Calculated properties

formula & symmetry & functional & remark & E$_{mix}$ (ref. WO$_3$ and WS$_3$, both P4/nmm) [meV atom⁻¹] \\
\hline
WS$_2$O & Cmme, #67 & DFT (LDA) & doubtful: it includes the strain energy of another functional's geometry & -11.78 \\
W$_2$S$_5$O & C2/m, #12 & revTPSS & doubtful: it includes the strain energy of another functional's geometry & 18.01 \\